Computed values

Compound, Symmetry, Theory, Remark, ΔH_mix relative to In₃Al₃As₄Sb₂ (Cm) and Ga₃Al₃As₄Sb₂ (Cm) [meV per atom]
InGa2Al3As4Sb2, Cm, HSE06 hybrid DFT, doubtful: it includes the strain energy of another functional's geometry, 0.187